Simulation summary

Substitutional niobium on the scandium site in CaScPt2Ga2 (P-3m1, #164) (sublattice concentration 1/6) was studied in GGA-PBEsol, where its density of states within about 0.4 eV of the Fermi level equals 0.592 states/eV per atom.

Within MS2, substitutional carbon on the oxygen site (site 3 of 4) in BaNb7O9 (P4/mmm, #123) (11.1% C substitution) is found to have a density of states within about 0.4 eV of the Fermi level of 0.301 states/eV per atom.

Within r²SCAN+SOC, substitutional zinc on the aluminum site (next to 3 Al, 8 Ru and 3 Ti) in Ti2Ru4PtAl3 (Cm, #8) (sublattice concentration 1/9) is found to have a density of states within about 0.4 eV of the Fermi level of 0.396 states/eV per atom.

Within r²SCAN, Sr2Ni6Sn (C2/m, #12) is found to have a density of states within about 0.4 eV of the Fermi level of 1.075 states/eV per atom, a shear modulus (Hill average) of 26.59 GPa, a Young's modulus (Hill average) of 72.05 GPa, a Poisson's ratio (Hill average) of 0.355, a longitudinal speed of sound in a polycrystal of 4.077 km/s and a transverse speed of sound in a polycrystal of 1.934 km/s.

A neutral silver vacancy (site 1 of 2) in Ba5Ag2Sn (Fmmm, #69) (32 atoms/cell) was studied in HSE, where its density of states within about 0.4 eV of the Fermi level equals 0.796 states/eV per atom.

1T-vanadium diselenide was studied in DFT-LDA, where its density of states within about 0.4 eV of the Fermi level equals 0.739 states/eV per atom, its spin polarisation near the Fermi level equals 15.56 % and its largest spin moment on one atom equals 0.682 μB.

Substitutional manganese on the tantalum site in TiTaRuCo (Pmmm, #47) (sublattice concentration 1/8) was studied in GGA-PBEsol, where its density of states within about 0.4 eV of the Fermi level equals 0.806 states/eV per atom, its spin polarisation near the Fermi level equals 11.58 %, its net spin moment of the cell equals 14.47 μB and its largest spin moment on one atom equals 3.455 μB.

Within GGA-PBEsol, a neutral nickel vacancy in LaNi2Al3 (P6/mmm, #191) (54 atoms/cell) is found to have a density of states within about 0.4 eV of the Fermi level of 0.635 states/eV per atom.

Within HSEsol, a neutral nickel antisite on the vanadium site in VNiGa (I4mm, #107) (27 atoms/cell) is found to have a density of states within about 0.4 eV of the Fermi level of 0.519 states/eV per atom.

Substitutional germanium on the gallium site (next to 6 Ga, 3 Nb and 3 V) in Nb3VGa2C2 (P3m1, #156) (sublattice concentration 1/8) was studied in r²SCAN, where its density of states within about 0.4 eV of the Fermi level equals 0.451 states/eV per atom.

Within r²SCAN, BaMgAg2In (I-4m2) is found to have a density of states within about 0.4 eV of the Fermi level of 0.551 states/eV per atom.

Within v2-sregTM, V6GeSb (Pm-3) is found to have a density of states within about 0.4 eV of the Fermi level of 1.134 states/eV per atom.

Ti4C3O (R-3m, #166) was studied in mBEEF, where its density of states within about 0.4 eV of the Fermi level equals 0.401 states/eV per atom.

La2YSnN (P2/m, #10) was studied in GGA-PBEsol, where its density of states within about 0.4 eV of the Fermi level equals 0.703 states/eV per atom.

Within SCAN+rVV10, substitutional lithium on the silicon site (9-fold site) in Pt2Si (diplatinum silicide) (P31m, #157) (sublattice concentration 1/9) is found to have a density of states within about 0.4 eV of the Fermi level of 0.325 states/eV per atom.

Within HISS, a neutral aluminum vacancy in ordered CaGa0.5Al0.5 (Cmcm, #63) (32 atoms/cell) is found to have a density of states within about 0.4 eV of the Fermi level of 0.437 states/eV per atom.

Within GGA-PBEsol, substitutional copper on the silver site (6-fold site) in LaAg5 (P6/mmm, #191) (sublattice concentration 1/30) is found to have a density of states within about 0.4 eV of the Fermi level of 0.616 states/eV per atom.

Within r²SCAN, V3PdN (R-3m, #166) is found to have a density of states within about 0.4 eV of the Fermi level of 0.946 states/eV per atom.

Substitutional gallium on the gold site in In2Au2Sn (P-3m1, #164) (sublattice concentration 1/12) was studied in HSE, where its density of states within about 0.4 eV of the Fermi level equals 0.369 states/eV per atom.

Within HLE17, a neutral iridium antisite on the tungsten site in W2Ir9Pd (P4/mmm, #123) (48 atoms/cell) is found to have a density of states within about 0.4 eV of the Fermi level of 0.824 states/eV per atom.

Zr4Se3Te5 (Pm) was studied in MS0, where its density of states within about 0.4 eV of the Fermi level equals 0.227 states/eV per atom.

Substitutional scandium on the calcium site in Ca2Pd6As3 (P31m, #157) (sublattice concentration 1/6) was studied in r²SCAN, where its density of states within about 0.4 eV of the Fermi level equals 0.335 states/eV per atom.

Within r²SCAN+SOC, substitutional bismuth on the germanium site in Sc4Ge2O (I4/mmm, #139) (sublattice concentration 1/10) is found to have a density of states within about 0.4 eV of the Fermi level of 0.751 states/eV per atom.

Within TASK, a neutral iron vacancy in LaMnFeSi2 (I-4m2, #119) (25 atoms/cell) is found to have a density of states within about 0.4 eV of the Fermi level of 0.554 states/eV per atom, a spin polarisation near the Fermi level of -42.28 %, a net spin moment of the cell of 29.45 μB and a largest spin moment on one atom of 3.798 μB.

Within HSE, a neutral carbon vacancy in V4InAlC2 (P-6m2, #187) (32 atoms/cell) is found to have a density of states within about 0.4 eV of the Fermi level of 0.451 states/eV per atom.

ZrTi4Ir (C2/m, #12) was studied in r²SCAN+SOC, where its density of states within about 0.4 eV of the Fermi level equals 1.032 states/eV per atom.

Sc3CAs (Cmcm) was studied in HISS, where its density of states within about 0.4 eV of the Fermi level equals 0.436 states/eV per atom.

Within HSE, C substituting for N (site 5 of 6) in Hf3Zr2TaN6 (P3m1) (1 in 24) is found to have a density of states within about 0.4 eV of the Fermi level of 0.222 states/eV per atom.

A neutral niobium vacancy in ordered Ta1.5Nb1.5Pt (R32, #155) (32 atoms/cell) was studied in GGA-PBEsol, where its density of states within about 0.4 eV of the Fermi level equals 0.911 states/eV per atom.

Within GGA-PBEsol, Se substituting for O in cubic BaFeO3 (Pm-3m) (8.33% Se) is found to have a density of states within about 0.4 eV of the Fermi level of 0.308 states/eV per atom, a spin polarisation near the Fermi level of -17.35 %, a net spin moment of the cell of 15.68 μB and a largest spin moment on one atom of 2.985 μB.

Within DFT-LDA, a neutral hafnium antisite on the zirconium site in Hf6Zr2Mn (P-62m, #189) (27 atoms/cell) is found to have a density of states within about 0.4 eV of the Fermi level of 1.171 states/eV per atom.

Within GGA-PBEsol, AuAsTe (P-1, #2) is found to have a density of states within about 0.4 eV of the Fermi level of 0.363 states/eV per atom.